DFT results

DD-RSH-CAM predicts that a substitutional Ti impurity at the Ga site in Ga3AlP4 (P-43m, no. 215) (ordered alloy) (remark: this method missed its lab check on levels) has a ZPL for capture of a valence-band hole (initial charge state -1) of 1.75 eV, a reorganization energy for hole capture by the q = -1 defect of 0.14 eV, an average phonon energy for hole capture in charge state -1 of 40 meV, a HR factor S, lower limit (h⁺ capture, charge state -1) of 3.4, a classical barrier for nonradiative hole capture in charge state -1 of 4.78 eV and an E_em (radiative h⁺ capture, initial charge -1) of 1.62 eV.
DFT-r2SCAN predicts that an O vacancy holding one H (charge 0; as H on metal; the missing O was bonded to 1 In and 2 Ga; nearest metals Ga at 1.7 Å, Ga at 1.9 Å, Ga at 3.0 Å, Ga at 3.2 Å and In at 3.3 Å) in amorphous indium gallium oxide with an atomic In:Ga ratio of 1:2 (remark: not checked against measurements; a learned potential made the glass; it may ionize in a larger cell; this form is never the stable one in HSE06) has an rms width of the whole ESR spectrum from In, Ga and H hyperfine coupling of 282.0 mT, a square root of the second central moment of the full EPR spectrum due to In, Ga and H hyperfine interactions without the nucleus contributing most of 50.4 mT and a spin PR (fraction of the ~180-atom supercell) of 0.056.